With r2SCAN+rVV10 on r2SCAN geometries, we obtain for cleavage fracture on a (10-10) plane decorated with Zn_Al substitutional defects in aluminum nitride [P63mc] (wurtzite, 1.62 Zn atoms/nm² (1 per 4 primitive surface cells), charge-neutral supercell, cleaved across an interlayer spacing of 1.79 Å, both faces terminated by Al and N) (remark: not checked against measurements) a W_sep(with Zn) − W_sep(pure) per Zn atom for rigid cleavage of -1.69 eV, a maximum traction under rigid separation (estimated at the r2SCAN peak-traction opening) of 42.9 GPa and a relative change in peak traction compared with the pure crystal, estimated at the r2SCAN peak opening of -5.4 %.